First-principles data

Sn3WO6(100) surface (space group C2/c, no. 15), 0.5 Sn (out of Sn2O) termination above a half-occupied layer of O, a half-occupied layer of O, O, Sn1.5O (out of Sn2O) and SnW, from the bulk band edges; r²SCAN+rVV10; E_vac − E_CBM 3.42 eV
Rb3BAs2(110) surface (space group C2/c, no. 15), RbAs termination above Rb, from the bulk band edges; HSE06; E_vac − E_CBM 1.08 eV